DFT results

RPBE//rev-vdW-DF2 predicts that the reaction chd* → cyclo[CH2CHCHCHCHCH]* + H* on Ir(111) precovered with 1.9 hfac per nm² (1.61 nm² cell, chd: 1,3-cyclohexadiene, hfac: hexafluoroacetylacetonate) has a forward activation barrier from the adsorbed reactant of 0.64 eV.
rev-vdW-DF2 predicts that CH3C(ads) → CH2C(ads) + H(ads) on the Rh(100) surface (remark: this method missed its lab check) has a forward activation barrier from the adsorbed reactant of 0.69 eV.
optB88-vdW//rev-vdW-DF2 predicts that the reaction Ru(CH2CHCHCH2)(PhEt)* → Ru(CH2CHCHCH2)* + PhEt* on Ru(0001) precovered with 0.6 PhEt per nm² (1.59 nm² cell, PhEt: ethylbenzene) (remark: the same calculation in rev-vdW-DF2 missed its lab check on clean surfaces' barriers; a bond is so stretched that an adsorbate may be little more than its pieces; the top lies below the separated reactants or products) has a forward activation barrier from the adsorbed reactant of -0.10 eV.
RPBE//rev-vdW-DF2 gives the reaction CH3OH* → CH3* + OH* on Mo(110) precovered with 1.1 PhMe per nm² (supercell area of 1.75 nm²) a forward activation barrier from the adsorbed reactant of 0.97 eV and a reverse reaction barrier with respect to separately adsorbed products of 2.55 eV.